First-principles data

At the r2SCAN+U level, trigonal CoMn2O3 (P-3m1, trigonal) shows a calculated least direct gap of 2.33 eV.
When Mg2TiO4 (P4122) is measured, the density is 3.52 g/cm³ (tetragonal). According to r2SCANh, ordered inverse spinel magnesium orthotitanate has a calculated least direct gap of 4.94 eV, a density of 3.58 g/cm³ and an energy above competing phases of 5 meV/atom.
According to DFT-HSE06, cubic InAl3P4 (P-43m, cubic) has a calculated least direct gap of 2.41 eV and a calculated band gap with spin-orbit coupling of 2.36 eV.
At the DFT-HSE06 level, rhombohedral ScSb3Te6 (R-3m, rhombohedral) shows a calculated least direct gap of 1.10 eV.
At the DFT-HSE06 level, apatite-type strontium fluorovanadate shows a calculated least direct gap of 5.70 eV.
At the DFT-HSE06 level, layered perovskite Rb2MgF4 shows a calculated least direct gap of 8.88 eV.
At the HSE06+D3 level, orthorhombic SrCaSn (Pnma, orthorhombic) shows a calculated least direct gap of 0.55 eV, a calculated band gap with spin-orbit coupling of 0.51 eV, a density of 4.14 g/cm³ and an energy above competing phases of -35 meV/atom.
According to DFT-HSE06, rhombohedral KNdO2 (R-3m, rhombohedral) (remark: 4f levels left out) has a calculated least direct gap of 5.22 eV and a calculated band gap with spin-orbit coupling of 5.10 eV.
At the DFT-HSE06 level, orthorhombic Mg3ZnSe4 (Pmn21, orthorhombic) shows a calculated least direct gap of 3.39 eV and a calculated band gap with spin-orbit coupling of 3.26 eV.
According to DFT-HSE06, Mg2ZnSeS2 (Cmc21) has a calculated least direct gap of 3.88 eV.
At the DFT-r2SCAN level, Ca2La2MgTi3O12 (P1) shows a calculated least direct gap of 2.68 eV.
According to DFT-HSE06, tetragonal Mg2CdZnS4 (I-42m, tetragonal) has a calculated least direct gap of 3.50 eV.
At the DFT-HSE06 level, rhombohedral Bi3SbTe6 (R-3m, rhombohedral) shows a calculated least direct gap of 0.71 eV.
At the DFT-HSE06 level, orthorhombic CaRh2O4 (Pnma, orthorhombic) shows a calculated least direct gap of 2.80 eV.
According to DFT-HSE06, TlHfF5 (P21/c) has a calculated least direct gap of 5.98 eV.
According to DFT-HSE06, ZnAl2GeN4 (Pc) has a calculated least direct gap of 4.28 eV and a calculated band gap with spin-orbit coupling of 4.28 eV.
At the DFT-HSE06 level, monoclinic ZnInSiAs3 (Cm, monoclinic) shows a calculated least direct gap of 0.73 eV and a calculated band gap with spin-orbit coupling of 0.69 eV.
According to DFT-HSE06, AgPN2 (I-42d) has a calculated least direct gap of 4.16 eV.
According to DFT-HSE06, monoclinic Cu2In2TeS3 (C2, monoclinic) has a calculated least direct gap of 1.05 eV and a calculated band gap with spin-orbit coupling of 0.99 eV.
Measurements on Mg2InSbO6 (rhombohedral Mg3TeO6 type, R-3) find a density of 5.43 g/cm³ (X-ray density). According to DFT-HSE06, rhombohedral Mg2InSbO6 (R3, rhombohedral) has a calculated least direct gap of 4.27 eV, a density of 5.67 g/cm³ and an energy above competing phases of -3 meV/atom.
According to PBE0, cubic In2SiF6 (Fm-3m, cubic) has a calculated least direct gap of 5.60 eV, a density of 3.86 g/cm³ and an energy above competing phases of 8 meV/atom.
According to DFT-HSE06, AgCrHfS4 (Imma) has a calculated least direct gap of 1.63 eV.
According to HSE06+D3, tetragonal CdIn2SnP4 (I-42m, tetragonal) has a calculated least direct gap of 1.48 eV, a calculated band gap with spin-orbit coupling of 1.46 eV, a density of 4.93 g/cm³ and an energy above competing phases of 1 meV/atom.
According to r2SCAN+rVV10, MgSb2Te4 (R-3m) has a calculated least direct gap of 0.61 eV.
At the r2SCAN+rVV10 level, trigonal ZrSnSe4 (P-3m1, trigonal) shows a calculated least direct gap of 1.27 eV.
At the DFT-HSE06 level, cubic CaY2O4 (Fd-3m, cubic) shows a calculated least direct gap of 5.93 eV, a calculated band gap with spin-orbit coupling of 5.81 eV, a density of 4.25 g/cm³ and an energy above competing phases of 43 meV/atom.
At the DFT-HSE06 level, orthorhombic AgAsS (Pnma, orthorhombic) shows a calculated least direct gap of 0.77 eV and a calculated band gap with spin-orbit coupling of 0.60 eV.
At the DFT-HSE06 level, CuCd2InS4 (I-42m) shows a calculated least direct gap of 1.51 eV, a calculated band gap with spin-orbit coupling of 1.50 eV, a density of 4.70 g/cm³ and an energy above competing phases of 10 meV/atom.
According to DFT-HSE06, Sr2LaBiO6 (P21/c) has a calculated least direct gap of 3.87 eV.
At the DFT-HSE06 level, orthorhombic In3PTe3 (Pmn21, orthorhombic) shows a calculated least direct gap of 0.58 eV and a calculated band gap with spin-orbit coupling of 0.52 eV.
At the DFT-HSE06 level, triclinic RbSb2Se4 (P-1, triclinic) shows a calculated least direct gap of 2.02 eV and a calculated band gap with spin-orbit coupling of 1.58 eV.
Measurements on Y2SiO5 (phase not stated) find a density of 4.49 g/cm³. According to DFT-HSE06, monoclinic Y2SiO5 (yttrium orthosilicate) (C2/c, monoclinic) has a calculated least direct gap of 6.25 eV, a calculated band gap with spin-orbit coupling of 6.21 eV, a density of 4.19 g/cm³ and an energy above competing phases of 27 meV/atom.